## Ga2Al2B2AsP5 (C2)
vdW-DF2 results
remark: doubtful: it includes the strain energy of another functional's geometry
enthalpy of mixing ΔH_mix from the Imm2 end members GaAlBP3 and GaAlBAs3: 16.99 meV per atom

## GaAlBAs2P (C2)
TPSSh results
remark: doubtful: it includes the strain energy of another functional's geometry
enthalpy of mixing ΔH_mix from the Imm2 end members GaAlBP3 and GaAlBAs3: 10.04 meV per atom